## reaction Ru(cymene)(tmm)* → Ru(cyclo[C(C(CH3)2)CHCHC(CH3)CHCH])(tmm)* + H* on Ru(0001) precovered with 1.9 tmm per nm², 1.59 nm² cell, cymene: p-cymene, tmm: trimethylenemethane
optB88-vdW//rev-vdW-DF2 results
remark: the same calculation in rev-vdW-DF2 missed its lab check on clean surfaces' barriers; the barrier may be too high, as the path starts above the reactants' lowest state; any barrier to entering the layer is left out
apparent activation barrier, referenced to the gas-phase reactant: 0.13 eV